DFT results

r2SCAN+rVV10 run on ordered Ba0.8Ca0.2Se (space group R-3m) finished: formation energy = -2.4 eV/atom